{"compound": "the reaction Si2H6* → 2 SiH3* on Mo(110) precovered with 10.7 O per nm²", "system": "1.12 nm² cell", "method": "rev-vdW-DF2", "remark": "this method missed its lab check on clean surfaces' barriers; the layer rearranges into a higher form than its reference, and a lower one may exist; an adsorbed state may be short-lived; the layer has a lower arrangement that the search missed", "reverse activation barrier from the separately adsorbed products [eV]": 2.11}
{"compound": "dissociation of adsorbed N2 into 2 adsorbed N atoms on Ru(0001) at an O precoverage of 11.8 nm⁻²", "system": "slab area 1.02 × 10⁻¹⁴ cm² per cell", "method": "RPBE//rev-vdW-DF2", "reverse activation barrier from the separately adsorbed products [eV]": 2.65, "energy of the transition state relative to the gas-phase reactant [eV]": 3.70, "energy of the transition state less that on the clean surface, both relative to the gas [eV]": 2.18}
{"compound": "dissociation of adsorbed CH3 into adsorbed CH2 and H on Ir(111) with 7.8 preadsorbed CH3 per nm²", "system": "slab area 1.03 × 10⁻¹⁴ cm² per cell", "method": "RPBE//rev-vdW-DF2", "remark": "the layer rearranges into a higher form than its reference, and a lower one may exist; an adsorbed state may be short-lived", "reverse activation barrier from the separately adsorbed products [eV]": 0.22}
{"compound": "the reaction SiF3CH3* → SiF2CH3* + F* on Si-terminated tetragonal MoSi2(112) precovered with 14.5 F per nm²", "system": "1.24 nm² cell", "method": "rev-vdW-DF2", "remark": "this method missed its lab check on clean surfaces' barriers; the surface itself rearranges; the layer rearranges into a higher form than its reference, and a lower one may exist; an adsorbed state may be short-lived; the layer has a lower arrangement that the search missed; counts from the reactant's rearranged layer; the top may be too high, as its layer is in a higher form than the reactant's; may include a further rebuilding of the surface", "reverse activation barrier from the separately adsorbed products [eV]": 1.20}
{"compound": "elementary reaction Si3H8* → SiH3SiH2SiH2* + H* on the Si-terminated (111) surface of C54-phase TiSi2 at a preadsorbed Cl coverage of 10.3 nm⁻²", "system": "slab area 1.36 × 10⁻¹⁴ cm² per cell", "method": "optB88-vdW//rev-vdW-DF2", "remark": "the same calculation in rev-vdW-DF2 missed its lab check on clean surfaces' barriers; the surface itself rearranges; the layer rearranges into a lower form than its reference; an adsorbed state may be short-lived; the layer has a lower arrangement that the search missed; counts from the reactant's rearranged layer; the top may be too high, as its layer is in a higher form than the reactant's; may include a further rebuilding of the surface", "reverse activation barrier from the separately adsorbed products [eV]": 1.85}
{"compound": "the reaction CCHCHCHCCHCHC* → CHCHCHC* + CCHCHC* on Rh(111) precovered with 6.0 O per nm²", "system": "1.01 nm² cell", "method": "r²SCAN+rVV10//rev-vdW-DF2", "remark": "the same calculation in rev-vdW-DF2 missed its lab check on clean surfaces' barriers; the layer rearranges into a higher form than its reference, and a lower one may exist; the slab's lower magnetic state isn't used", "reverse activation barrier from the separately adsorbed products [eV]": 0.85, "energy of the transition state less that on the clean surface, both relative to the gas [eV]": 1.53}
{"compound": "the reaction Co(CO)* → Co* + CO* on Co/Si-terminated CoSi(100) precovered with 13.7 Si per nm²", "system": "1.17 nm² cell", "method": "r²SCAN+rVV10//rev-vdW-DF2", "remark": "the same calculation in rev-vdW-DF2 missed its lab check on clean surfaces' barriers; an adsorbed state may be short-lived; the barrier may be too high, as the path starts above the reactants' lowest state; the saddle has no imaginary mode on a rigid slab; the slab's lower magnetic state isn't used", "reverse activation barrier from the separately adsorbed products [eV]": 0.32}
{"compound": "the reaction H2O* → OH* + H* on Al/Ni-terminated NiAl(110) precovered with 10.7 O per nm²", "system": "0.94 nm² cell", "method": "rev-vdW-DF2", "remark": "this method missed its lab check on clean surfaces' barriers; the surface itself rearranges; an adsorbed state may be short-lived; the barrier may be too high, as the path starts above the reactants' lowest state", "reverse activation barrier from the separately adsorbed products [eV]": 1.41}
{"compound": "reaction SiH4* → SiH3* + H* on Ni/Si-terminated NiSi(111) precovered with 1.3 (Cp) per nm²", "system": "slab area 1.54 × 10⁻¹⁴ cm² per cell", "method": "RPBE//rev-vdW-DF2", "remark": "the barrier may be too low, as DFT didn't follow the whole path", "reverse activation barrier from the separately adsorbed products [eV]": 1.54, "energy of the transition state relative to the gas-phase reactant [eV]": 0.35}
{"compound": "the reaction H2* + Cl* → HCl* + H* on Al-terminated θ-CuAl2(001) precovered with 9.6 Cl per nm²", "system": "1.46 nm² cell", "method": "r²SCAN+rVV10//rev-vdW-DF2", "remark": "the same calculation in rev-vdW-DF2 missed its lab check on clean surfaces' barriers; the surface itself rearranges; the layer has a lower arrangement that the search missed; the barrier may be too high, as the path starts above the reactants' lowest state; may include a further rebuilding of the surface", "reverse activation barrier from the separately adsorbed products [eV]": 0.78}